| formula | case | theory | remark | result |
|---|---|---|---|---|
| isolated K atom dissolved in a-SiOC (9% C, no H) | charge state q = +1, arithmetic mean over cells | r2SCAN | the glass is a bond-switching model | Q_Bader(K) at the initial minimum of the migration path 0.93 e; total spin magnetic moment at the initial NEB endpoint 0 Bohr magnetons; minimum K–neighbour separation at the beginning of the migration path 2.78 angstrom; initial-state strain energy of the glass matrix for migration 0.22 eV |
| K interstitial in a-Si₃N₄ | charge state q = +1, arithmetic mean over cells | r2SCAN | a learned potential made the glass; the guest binds to a flaw of the glass in some cells | Q_Bader(K) at the initial minimum of the migration path 0.80 e; total spin magnetic moment at the initial NEB endpoint 0 Bohr magnetons; minimum K–neighbour separation at the beginning of the migration path 2.56 angstrom; initial-state strain energy of the glass matrix for migration 0.33 eV |
| K interstitial in hydrogenated amorphous silicon carbonitride (a-SiCN:H, 21 at.% H) | charge state q = +1, arithmetic mean over cells | r2SCAN | the glass is a bond-switching model | Bader charge of K at the migration saddle point 0.80 e; M_tot at the migration TS 0 Bohr magnetons; d_min(K–X), X = any atom, migration saddle point 2.06 angstrom; elastic strain energy of the glass network at the migration transition state 0.94 eV |
| interstitial K atom in sp²-bonded a-BN | total cell charge +1, mean over cells of the lowest-energy site | r2SCAN | the glass is a bond-switching model; the guest binds to a flaw of the glass in some cells | Bader charge on the K atom 0.87 e; total spin moment of the cell 0 Bohr magnetons |
| one K atom on free-standing monolayer graphene with a V2 defect singly H-terminated at all 4 rim sites | at its landing site | r2SCAN+rVV10 | - | Bader charge on the K atom 0.91 e; r_min(K–C) 2.86 angstrom |
| one K atom on free-standing monolayer 1T-PtSe2 with one Se vacancy in the upper face | where it lands from above | r2SCAN+rVV10 | - | Bader charge on the K atom 0.87 e; Hirshfeld spin moment of K 0.01 Bohr magnetons; total spin moment of the cell 1 Bohr magnetons; r_min(K–Pt) 3.39 angstrom |
| single K atom on freestanding monolayer 1H-TaS₂ with an O_S substitutional defect in the upper face | at the site where it settles coming from above | rev-vdW-DF2 | - | Bader charge on the K atom 0.90 e; Hirshfeld spin moment of K 0.00 Bohr magnetons; total spin moment of the cell 0 Bohr magnetons; r_min(K–O) 2.54 angstrom; r_min(K–S) 3.28 angstrom; r_min(K–Ta) 3.86 angstrom |
| K/1T-PtS₂ monolayer with one upper-face S monovacancy (one K atom, no substrate) | as-landed position, atom supplied from below | r2SCAN+rVV10 | - | Bader charge on the K atom 0.89 e; Hirshfeld spin moment of K 0.00 Bohr magnetons; total spin moment of the cell 1 Bohr magnetons; r_min(K–S) 3.10 angstrom; r_min(K–Pt) 3.53 angstrom |
| single K atom on freestanding 1H-phase WSe₂ monolayer with both Se atoms removed from each of two neighbouring columns | at its landing site | r2SCAN+rVV10 | - | Bader charge on the K atom 0.87 e; Hirshfeld spin moment of K 0.00 Bohr magnetons; total spin moment of the cell 1 Bohr magnetons; r_min(K–Se) 3.45 angstrom; r_min(K–W) 3.67 angstrom |
| potassium in place of an tantalum atom in amorphous Ta₂N | average over sites | r2SCAN | a learned potential made the glass | Bader charge on the K atom 0.58 e; V_B(K) 13.4 Å³; magnetic moment on K 0.0 Bohr magnetons; NN distance around K 2.45 angstrom |
| potassium in place of an tantalum atom in amorphous Ru₅₀Ta₅₀ | average over sites | r2SCAN | a learned potential made the glass | Bader charge on the K atom 0.52 e; V_B(K) 13.2 Å³; magnetic moment on K 0.0 Bohr magnetons; NN distance around K 2.72 angstrom |
| single K atom on freestanding monolayer 1H-MoTe₂ with an O_Te substitutional defect in the upper face | at the site where it settles coming from above | r2SCAN+rVV10 | - | Bader charge on the K atom 0.88 e; Hirshfeld spin moment of K 0.00 Bohr magnetons; total spin moment of the cell 1 Bohr magnetons; r_min(K–O) 2.49 angstrom |